{"compound": "diamond (C)", "system": "substitutional sodium atom, charge 0, spin 3/2, about Td symmetry, nucleus: C with 3 C at 1.48 Å and 1 Na at 1.90 Å, with the most spin, mean of 4 alike", "method": "r2SCAN on HSE06 geometries", "atomic spin population (Voronoi partitioning) [electrons]": 0.520}
{"compound": "cubic BAs", "space_group": "F-43m, no. 216", "system": "carbon–beryllium defect pair (C_As–Be_B), lowest-energy configuration for each charge state", "method": "HSE06 hybrid DFT", "remark": "the pair may not be bound; not checked against measurements", "trace of the relaxation volume tensor for q = -2, E_F at the VBM [Å^3]": -10.7, "V_rel (q = -2, E_F = CBM) [Å^3]": -8.6, "strain derivative of the defect formation energy, dE_f/dε, for biaxial tension in the (001) plane, q = -2, E_F at the VBM [meV/%]": 149, "dE_f/dε for uniaxial stress ∥ [110] (ε > 0 in tension, q = -2, E_F = E_VBM, min. over orientations) [meV/%]": 62, "maximum strain derivative of the defect formation energy over orientations, uniaxial tension along [110], charge state -2, Fermi level at the VBM [meV/%]": 84}
{"compound": "gaseous SnEtCl", "system": "name: chloro(ethyl)tin", "method": "G0W0@ωB97X-D3(BJ)//ωB97X-D3(BJ)", "remark": "not checked against measurements", "electron binding energy of occupied level 2, numbered downward from the highest with degenerate levels taken together [eV]": 11.2, "electron binding energy of occupied level 3, numbered downward from the highest with degenerate levels taken together [eV]": 11.4, "electron binding energy of occupied level 4, numbered downward from the highest with degenerate levels taken together [eV]": 12.8, "electron binding energy of occupied level 5, numbered downward from the highest with degenerate levels taken together [eV]": 13.1, "electron binding energy of occupied level 6, numbered downward from the highest with degenerate levels taken together [eV]": 14.2, "electron binding energy of occupied level 7, numbered downward from the highest with degenerate levels taken together [eV]": 15.4}
{"compound": "a-GaZnO (Ga:Zn = 2:1)", "system": "Zn atom (bonded to 4 O; 3.63 Å from the defect) at an O vacancy with one H 3.5 Å away (charge -1; as H on metal; the missing O was bonded to 2 Ga and 1 Zn; the metals nearest to the vacant site are Ga at 1.3 Å, Ga at 1.8 Å, Zn at 2.1 Å, Ga at 3.2 Å and Ga at 3.5 Å)", "method": "LAK on r2SCAN geometries", "remark": "such values missed their lab check; a learned potential made the glass; metals trap two of the electrons; the sign means little, as η is near 1", "C_Q(⁶⁷Zn) [MHz]": -20.9}
{"compound": "SiH3Cl* dissociation to SiH2Cl* and H* on the Ni/Si-terminated NiSi(111) surface at a preadsorbed Ni coverage of 7.8 nm⁻²", "system": "in-plane cell area 1.16 nm²", "method": "harmonic transition-state theory on r2SCAN+rVV10//rev-vdW-DF2", "remark": "the same calculation in rev-vdW-DF2 missed its lab check on clean surfaces' barriers; an adsorbed state may be short-lived; it may split as it lands; the saddle is mainly another motion than the bond's breaking", "log10(k_f/s⁻¹) at 200 °C": 13.0, "log10(k_f/s⁻¹) at 300 °C": 13.1, "log10(k_f/s⁻¹) at 400 °C": 13.1}
{"compound": "a-InZnO (In:Zn = 2:1)", "system": "O atom (of a hydroxyl; neighbours Zn at 2.05 Å (which has 5 O), In at 2.20 Å (6 O); H at 0.969 Å; 0.97 Å from the defect) at interstitial H (charge +1; as a hydroxyl; nearest metals Zn at 2.4 Å, In at 2.6 Å, In at 2.8 Å, In at 2.8 Å and In at 3.4 Å), broadened by 1 eV, energy scale aligned to the experimental peak of ZnO", "method": "r2SCAN with a full core hole", "remark": "such values missed their lab check; a learned potential made the glass; includes a lasting rearrangement of the glass", "X-ray absorption onset E_onset at the O K edge (0.25 Mb criterion) [eV]": 532.49, "O K-edge XAS centroid (528–548 eV) [eV]": 538.96, "O K-edge XAS peak position (1st of 3 peaks) [eV]": 535.2, "E_peak (O K-edge XAS, 2nd of 3 peaks) [eV]": 538.5, "photon energy at the 3rd of 3 O K-edge absorption maxima [eV]": 539.9}
{"compound": "H adatom on Al-terminated RuAl(100) at an H precoverage of 16.1 nm⁻²", "system": "in-plane cell area 1.61 nm²", "method": "r2SCAN+rVV10//rev-vdW-DF2", "remark": "the same calculation in rev-vdW-DF2 missed its lab check on clean surfaces; the layer rearranges into a higher form than its reference, and a lower one may exist; the clean surface's cell may differ in width", "change in E_ads with respect to the pristine surface (positive = less strongly bound) [eV]": -0.09}
{"compound": "monoclinic HfO2", "system": "hydrogen–niobium defect pair (H_i–Nb_Hf), charge -1, spin 1/2, about C1 symmetry, nucleus: O with 2 Hf at 2.02 to 2.11 Å and 1 Nb at 2.08 Å, 2.08 Å from the atom with the most spin", "method": "PBEsol on HSE06 geometries", "isotropic ¹⁷O HFCC [MHz]": 4.89, "axial component of the ¹⁷O hyperfine tensor, (A∥ − A_iso)/2 [MHz]": -3.34, "¹⁷O NQCC [MHz]": -1.08, "atomic spin population (Voronoi partitioning) [electrons]": 0.041}